Calculated properties

At the r²SCAN level, Y2PdAu (P21/m) shows an elastic constant (C46) of -0.9 GPa.
At the r²SCAN level, Zr(Se2O5)(SeO4) (Cc) shows a bulk modulus of 39 GPa.
According to r2SCAN+U+rVV10 shifted to the HSE06 gap, LiFe2I2Br6 (P-1) has a refractive index at 589 nm (at 52° from a) of 2.13, a refractive index at 589 nm (at 38° from c) of 2.41 and a refractive index at 589 nm (at 45° from b) of 2.75.
According to r2SCAN+rVV10, C12H12Cl4N2O2Pu (P-1) has a hole mass (at 7° from [10−1]) of 11 m_e and a hole mass (at 12° from [111]) of 46 m_e.